Simulation summary

formula  space group  case  observed  theory  remark  result
cotunnite-type ZrO2  Pnma  -  ZrO2 (phase not stated): refractive index = 2.2 (mean index)  r2SCAN meta-GGA  -  onset of strong absorption (10 per μm) 5.056 eV; reflectance at 589 nm 17.61 %; refractive index at 589 nm 2.446; extinction coefficient at 589 nm 0.000; extinction coefficient at 193 nm 1.088
tetragonal Zr<sub>2</sub>PdZn<sub>2</sub>(100) surface  P4/mbm  10.0 Å thick layer  -  DFT (PBEsol)  -  mean distance to the nearest neighbour 2.623 Å; distance between the film's outermost nuclei 8.855 Å; shortest distance between two atoms 2.468 Å
rhombohedral Ba<sub>2</sub>RaAl<sub>3</sub>Si<sub>3</sub>H<sub>3</sub>  R3  -  -  DFT (PBEsol)  -  hole mass (harmonic mean over directions) 0.697 m_e; median energy of the optical transitions 2.606 eV; energy of mixing from RaAlSiH and BaAlSiH in the P3m1 structure 2.282 meV/atom
tetragonal MnFe<sub>4</sub>Al<sub>3</sub>  P4/mmm  Zn-for-Al substitution (8-fold site), 1 out of 12  -  PBEsol+DMFT  -  largest lasting moment of a d shell in the paramagnet 1.790 μB; largest instantaneous moment of a d shell 2.540 μB
orthorhombic Pt<sub>7</sub>Ag<sub>5</sub>  Pmm2  Zn-for-Pt substitution (site 1 of 5), 1 out of 21  -  MACE-MPA-0 (machine-learned potential)  -  substitution energy -0.75 eV
BeCdGeO4  I-4  In substituting for Ge, 1 in 5  -  HSE06 hybrid DFT  -  computed widest gap near the Fermi level 2.946 eV; computed gap between filled and empty levels 0.554 eV; net spin moment of the cell 1 μB; largest spin moment on one atom 0.186 μB
hexagonal Ta<sub>2</sub>Mn<sub>3</sub>Si(10-10) surface  P6<sub>3</sub>/mmc  12.5 Å thick layer  -  HSE06 hybrid DFT  doubtful: the cells may be in different spin or electronic states, so their differences needn't come from the stated change  net magnetic moment 1.10 μB/atom
rhombohedral Ba<sub>3</sub>MgY<sub>3</sub>Se<sub>8</sub>  R-3m  neutral vacancy on the Ba sublattice, 30-atom supercell  -  HISS  -  density of states within about 0.4 eV of the Fermi level 0.000 states/eV per atom
rhombohedral Cu<sub>3</sub>Al<sub>4</sub>(11-20) surface  R-3m  5.6 Å thick layer  -  optB88-vdW  -  work function 4.16 eV
rhombohedral Zr<sub>3</sub>TaS<sub>8</sub>  R-3m  Nb-for-Ta substitution, 1 out of 4  -  r2SCAN+rVV10+SOC  -  substitution energy 0.08 eV
B-vanadium pentoxide  -  Rh-for-vanadium substitution, 12.5% Rh doping  undoped V2O5 (Pmmn): band gap = 2.4 eV  HSE06 hybrid DFT  doubtful  computed widest gap near the Fermi level 1.190 eV
tetragonal MgMnCu<sub>2</sub>S<sub>4</sub>(100) surface  I-42m  5.3 Å thick layer  -  r2SCAN meta-GGA  -  mean distance to the nearest neighbour 2.195 Å; distance between the film's outermost nuclei 5.167 Å; shortest distance between two atoms 2.145 Å